Cu substituting for Ti at the Σ3 (112)[1-10] symmetric tilt grain boundary in rock-salt TiN, one solute atom per 0.88 nm²
functional: PBEsol
remark: not checked against measurements
energy of the solute at its most stable segregation site minus that on a substitutional site in bulk TiN: -0.99 eV